Computed values

At the HSE06 level, the (10-10) face of intermetallic YScIr (space group P-62m, hexagonal) (18.3 Å film) shows a calculated Eg of 0.00 eV.
According to MS0, an isolated sheet of InCrS3 (indium chromium sulfide) has an electron affinity χ of 4.56 eV.
According to HISS, intermetallic RhZn7 (space group Fm-3m, cubic) has a DOS within ~0.4 eV of EF of 0.268 states/eV per atom.
At the HSE06 level, Y2RhAl8 (space group P4/mmm) shows an elastic modulus C33 of 195.6 GPa, an elastic modulus C44 of 74.34 GPa and a Poisson's ratio (Voigt–Reuss–Hill average) of 0.188.
At the HSE06 level, Zn-site In (In_Zn) in intermetallic HfCu4Zn4 (space group I4/mmm, tetragonal) (1 in 12) shows a DOS within ~0.4 eV of EF of 0.267 states/eV per atom.
At the r2SCAN level, Cu3Na3P2S8 (space group P1, triclinic) (remark: doubtful) shows a direction-averaged hole mass mh (harmonic mean) of 1.162 m_0.
According to DSH, Pb-site Sn (Sn_Pb) (site 2 of 6) in Pb6SSe3Te2 (space group Pmm2, orthorhombic) (1 in 12) has a calculated widest band gap in the vicinity of the Fermi level of 0.543 eV and a calculated energy gap between occupied and unoccupied states of 0.543 eV.
According to HISS, a neutral Al-on-Ag antisite defect (Al_Ag) in intermetallic Au4AgZn2Al (space group R-3m, rhombohedral) (32-atom cell) has a DOS within ~0.4 eV of EF of 0.203 states/eV per atom.
According to vdW-DF3-opt1, the (11-20) face of BaPd2Ge (barium palladium germanide) (space group P63/mmc, hexagonal) (4.4 Å film) has a calculated Eg of 0.00 eV.
According to r2SCAN, MnSbO4 (space group P2/c) has an enthalpy of formation of -1.76 eV per atom.
At the rMS-RPBEl level, Sc4RuRh2Sn (space group R-3m) shows a DOS within ~0.4 eV of EF of 0.468 states/eV per atom.
At the r2SCAN level, a neutral Mo vacancy defect (Vac_Mo) (next to 8 Mo) in intermetallic Ta3Mo5 (space group Im-3m, cubic) (32-atom cell, Mo-rich) shows an E_f of 4.71 eV.